According to r2SCAN ΔSCF on HSE06 geometries, an O atom (bonded to 3 Hf at 2.01 to 2.07 Å; 2.1 Å from the defect's centre; 3.0 Å into the amorphous HfO2 from the interface) at interstitial H (charge -1; 2.9 Å into the amorphous HfO2 from the interface) in a stack of a-HfO₂-coated a-SiO₂ (remark: atoms' shifts narrowly missed their lab check; one small model of the interface; includes a wider rearrangement of the stack) has an O 1s binding energy shift relative to the average inside the defect-free amorphous HfO₂ of -0.55 eV.
According to r2SCAN+rVV10, a shorted capacitor of polar (Pca21) Hf0.5Zr0.5O2 (001) between O-ended RuO2(100) electrodes (8 cation planes thick, ordered alloy, rutile RuO2 strained to fit the film, abrupt single-domain model, polarization counted from cubic fluorite, with 1/2 O removed and 1/2 F added for each outermost cation at its top interface, polarized toward the top interface, at the interface that the polarization points toward) (remark: not checked against measurements; an electrode reconstructed; the film reconstructed here) has an areal density of F(film)–Ru(electrode) contacts of 2.5 per nm², a shortest contact distance between film F and electrode Ru atoms of 2.04 Å, an average F–Ru contact length (F in the film, Ru in the electrode) of 2.09 Å, an areal density of Hf(film)–O(electrode) contacts of 6.3 per nm², a shortest contact distance between film Hf and electrode O atoms of 2.07 Å and an average Hf–O contact length (Hf in the film, O in the electrode) of 2.10 Å.